Simulation summary

Crystal & Symmetry & System & Method & Remark & Result \\
\hline
amorphous indium gallium oxide with an atomic In:Ga ratio of 1:5 & - & O atom (bonded to 1 In and 2 Ga at 1.84 to 2.17 Å), defect-free, quenched sample 3 & r²SCAN with semicore states & such values missed their lab check; a learned potential made the glass & ¹⁷O quadrupole coupling constant (C_Q) 5.55 MHz \\
Si$_{0.5}$Ge$_{0.5}$(100)-2×1 with 1 ML of Cl (one on every dimer atom) & - & C atom (in C2H4; bonded to 2 H and C, and to Ge of the surface) of reacted C2H4 (inserted into a surface Ge-Si bond), coverage 0.82 per nm² & r²SCAN ΔSCF on r²SCAN+rVV10 geometries & one random arrangement of the alloy; other products may be lower & BE(C 1s) relative to E$_{vac}$ of the surface prior to adsorption (single-line experimental calibration) 289.72 eV \\
Ga$_{2}$O$_{3}$ with an amorphous structure & - & O atom (bonded to 3 Ga; 1.86 Å from the defect) at interstitial H (charge +1; as a hydroxyl; nearest metals Ga at 2.5 Å, Ga at 2.5 Å, Ga at 2.7 Å, Ga at 2.9 Å and Ga at 3.1 Å) & r2SCAN & such values missed their lab check; a learned potential made the glass; the sign means little, as η is near 1 & ¹⁷O quadrupole coupling constant (C_Q) -2.58 MHz; asymmetry η$_{Q}$ of the quadrupole coupling tensor 0.95 \\
antiferrodistortive TiSrO$_{3}$ & - & $\mathrm{Mg_{Ti}}$-$\mathrm{V_{O}}$, charge +1, spin 1/2, on the O site with 4 Sr and 2 Ti at a mean 2.49 Å, about C1 symmetry, nucleus: Sr with 12 O at 2.63 to 2.93 Å, 2.89 Å from the atom with the most spin & HSE06 & this charge is never the stable one; some of the distortion may be the host's own; the isotropic part lacks core polarization & ⁸⁷Sr hyperfine principal value A$_{1}$ (ordered by increasing magnitude) 2.90 MHz; ⁸⁷Sr principal hyperfine coupling constant of intermediate magnitude 3.09 MHz; ⁸⁷Sr hyperfine principal component A$_{zz}$ (largest in magnitude) 3.66 MHz \\
(In, La)-codoped w-AlN with In on 12.5% and La on 12.5% of cation sites & - & stress-free, one quasi-random Al36In6La6N48 cell, lowest unconstrained path found for polarization reversal in 48 formula units & r²SCAN+rVV10 & - & transition-state volume per cation 24.69 Å^3; axial ratio c/a of the saddle-point configuration 1.643; calculated E$_{g}$ (at the transition state) 2.43 eV \\
gaseous Ta(OMe)4 & - & name: tetramethoxotantalum & binary-encounter-Bethe (BEB) theory on G0W0 levels//ωB97X-D3(BJ) & not checked against measurements & Maxwellian electron-impact ionization rate coefficient at T$_{e}$ = 2 eV 1e-15 m³/s; Maxwellian electron-impact ionization rate coefficient at T$_{e}$ = 3 eV 6.2e-15 m³/s; Maxwellian electron-impact ionization rate coefficient at T$_{e}$ = 5 eV 3.5e-14 m³/s; Maxwellian electron-impact ionization rate coefficient at T$_{e}$ = 10 eV 1.7e-13 m³/s \\
zinc oxide ZnO & - & $\mathrm{Ag_{Zn}}$-$\mathrm{V_{Zn}}$, charge +1, spin 1, about C1 symmetry, nucleus: O with 1 Ag at 1.89 Å and 2 Zn at 1.92 to 1.93 Å, 3.67 Å from the atom with the most spin & r²SCAN on HSE06 geometries & the ground state is unsure; in a test radical the isotropic part was over 25% off the all-electron value & ¹⁷O Fermi contact term 0.20 MHz; A$_{dip}$(¹⁷O) (A∥ = A$_{iso}$ + 2A_dip) -0.95 MHz \\
V_O defect in the interface region of Al$_{2}$O$_{3}$ on In$_{0.5}$Ga$_{0.5}$As(110) & - & 0.3 Å into the amorphous Al2O3 from interface 1, the upper (110) face of In0.5Ga0.5As against Al2O3, at a site bonded to 2 Al + 1 Ga & TASK & one site in one model; shallow levels aren't counted; includes a wider rearrangement of the stack & stable charge state q for E$_{F}$ anywhere in the In$_{0.5}$Ga$_{0.5}$As band gap 0.00 e \\
GaN(10$\bar{1}$0) (clean surface) & - & C atom (bonded to 3 H and N; one of 2 alike) of intact adsorbed SiMe3(NMe2), coverage 1.01 per nm² & PBEsol ΔSCF on r²SCAN+rVV10 geometries & its lab check passed, but had no case like this; at best metastable, as a reacted form is lower & BE(C 1s) relative to E$_{vac}$ of the surface prior to adsorption (single-line experimental calibration) 290.87 eV \\
third intermediate in the aqueous cleavage of the Si-N bond of Si(OH)3-NHSiH3 (a cluster model of silicon nitride) by water & - & 4 further explicit waters, in pure water, associative path; at this point: adduct & B3LYP-D4/C-PCM & - & Si-N bond distance (bond to the leaving group) 2.031 angstrom \\
monoclinic ZrO2 & P21/c & Ag on Zr's site, net spin 1 μB at charge 0 and 0 μB at charge -1 & r2SCAN & one charge is never the lowest (negative U); the same atoms are lower as another defect; such values missed their lab check & effective phonon energy at charge 0, 0/-1 configuration coordinate 32 meV; lattice relaxation energy in charge state -1, starting from the relaxed structure of charge state 0 1.28 eV; electron–phonon coupling strength (Huang–Rhys factor) in charge state -1, from the geometry of charge state 0 31; effective phonon energy at charge -1, 0/-1 configuration coordinate 36 meV; PL FWHM (0 K, electron capture, initial charge 0) 0.59 eV \\
short-circuited Mo(110)/Hf$_{0.5}$Zr$_{0.5}$O$_{2}$(001)/Mo(110) capacitor with a polar Pca2_1 film & - & 8 cation planes thick, ordered alloy, bcc Mo strained to fit the film, single domain, polarization counted from cubic fluorite, with Sn in place of all the outermost cations at its top interface, polarized toward the top interface, at the interface that the polarization points away from & r²SCAN+rVV10 & not checked against measurements; an interface reacted & interplanar distance from the film's interfacial cation layer to the nearest electrode plane 2.79 angstrom; buckling of the interfacial electrode plane 0.27 angstrom; σ$_{Bader}$ (electrode half next to the interface) 3.10 e/nm²; mean Bader charge q$_{Bader}$ of the film's outermost O -1.25 e; maximum protrusion of film oxygen beyond the film's outermost cations 1.48 angstrom \\
polar orthorhombic (Pca21) ZrO2 with Be on 3.12% of the cation sites and compensating vacancies on 1.56% of the O sites & - & (111) film at +2% biaxial strain, one quasi-random Zr31BeO63 cell, lowest unconstrained path found for polarization reversal in 32 formula units & r2SCAN & not checked against measurements & energy barrier for polarization reversal 18.3 meV per formula unit \\
AlCl2(ads) on (Al,Ir)-terminated IrAl(110) with F preadsorbed at 11.7 nm⁻² & - & slab area 1.02 × 10⁻¹⁴ cm² per cell & rev-vdW-DF2 & the surface itself rearranges; an adsorbed state may be short-lived; the layer has a lower arrangement that the search missed; may include a further rebuilding of the surface & d$_{min}$(Cl–Ir), adsorbate Cl to surface Ir 2.59 angstrom; d$_{max}$(Al-Cl) within the adsorbate 2.31 angstrom \\
OH/H-terminated Ge(100)-(2×1) (one of each per dimer, all OH on the same side of the dimer row) & - & O atom (bonded to 2 Ge of the surface) of reacted N2O (split into N2 (with no bond to the surface) and O (on Ge)), coverage 0.78 per nm² & r²SCAN ΔSCF on r²SCAN+rVV10 geometries & not checked against measurements; other products may be lower & O 1s XPS chemical shift referenced to the O atom bonded to N in the free N$_{2}$O molecule -6.93 eV; initial-state contribution to the O 1s core-level shift relative to O bonded to N in gas-phase N$_{2}$O -2.81 eV; final-state relaxation contribution to the O 1s chemical shift from oxygen bonded to nitrogen in the free N$_{2}$O molecule -4.12 eV \\
Ga:MgZnO$_{2}$ (Pmc2₁) at [Ga] = 6.6×10²⁰ cm⁻³, i.e. 3.12% of the Zn sites & - & ordered alloy, periodic array of neutral dopants, at the undoped r2SCAN lattice & r2SCAN & not checked against measurements & average linear lattice strain if the cell were allowed to relax 0.083 %; fractional change in lattice parameter a upon cell relaxation 0.075 %; Δb/b₀ on relaxing the cell 0.060 %; fractional change in the c lattice constant if the supercell were relaxed 0.114 %; fractional lattice constant change divided by dopant number density 1.26 Å^3; calculated bandgap variation arising from impurity-induced lattice strain alone -0.008 eV \\
amorphous 2:3:1 indium-gallium-zinc oxide & - & O atom (bonded to 4 In; 2.94 Å from the defect) at an O vacancy (charge 0; the missing O was bonded to 3 In; nearest metals In at 1.8 Å, In at 2.0 Å, In at 2.5 Å, Zn at 3.4 Å and Ga at 3.5 Å) & LAK on r²SCAN geometries & such values missed their lab check; a learned potential made the glass & ¹⁷O quadrupole coupling constant (C_Q) 3.76 MHz \\
amorphous indium gallium oxide with an atomic In:Ga ratio of 2:1 & - & In atom (bonded to 5 O at 2.07 to 2.13 Å), defect-free, quenched sample 8 & LAK on r²SCAN geometries & such values missed their lab check, which had only other elements; a learned potential made the glass; the sign means little, as η is near 1 & C_Q (e²qQ/h) of ¹¹⁵In 147 MHz \\
diffusion of the interstitial H along the (114)[1-10] symmetric tilt grain boundary in C11b MoSi2 & - & - & RPBE & not checked against measurements & energy of the defect at the boundary minus that of the same defect in bulk MoSi$_{2}$ -0.80 eV \\
Ni-Au-Sn compound Ni$_{2}$AuSn$_{4}$ & R$\bar{3}$m & - & RPBE + Boltzmann transport & the same calculation in r2SCAN missed its lab check & a-axis electron mean free path at 295 K, ρλ/ρ$_{ph}$ 10.1 nm; EMFP at 295 K, ∥ c (ρλ product / phonon-limited resistivity) 9.32 nm; current-weighted electron mean free path along the a axis at 295 K 10.9 nm; electron mean free path along [001], weighted by contribution to the current, at 295 K 10.7 nm \\
zirconium boride ZrB$_{2}$ & P6/mmm & Si impurity, rich limits set by the pure elements or spontaneous vacancies, ignoring other compounds & optB86b-vdW on r²SCAN geometries & the same calculation in r2SCAN missed its lab check; may not be converged with the cell's size; this route is in doubt & equilibrium activation energy for diffusion by the Zr vacancy mechanism, relative to its most stable site (Zr-rich limit) 14.25 eV; equilibrium activation energy for diffusion by the Zr vacancy mechanism, relative to its most stable site (B-rich limit) 6.36 eV \\
regular Zn atom (as a self-trapping site) near the interface of amorphous Al2O3 on amorphous InGaZn4O7 & - & 0.4 Å into the amorphous InGaZn4O7 from interface 2, at a site bonded to 4 O, Fermi level at the VBM of amorphous InGaZn4O7 & HISS & one site in one model; not checked against measurements & E$_{form}$ in charge state q = 0, referenced to the as-built neutral configuration 0.00 eV \\
F at the Al(111)/TiN(111) coincidence interface with Ti-terminated TiN & - & one solute atom per 0.90 nm², matched at 13:12 surface cells, rotated by 16.1°, TiN strained by -1.7% and -1.7% & PBEsol & the same calculation in r2SCAN missed its lab check; an idealized interface, with no sites tried inside the TiN; the conductor would break within itself first; the fracture surfaces are metastable & solute-induced change in the work of separation per solute atom in the Rice-Wang model, solute on the TiN side after fracture (negative = embrittling) -2.17 eV \\
surface reaction CH$_{3}$N(CH$_{3}$)CH$_{2}$CHNCH_ads → N(CH$_{3}$)$_{2}$_ads + CH$_{2}$CHNCH_ads on NiAl(100), Al termination & - & - & RPBE//rev-vdW-DF2 & not checked against measurements & Δ$_{r}$E for separately adsorbed species -0.78 eV \\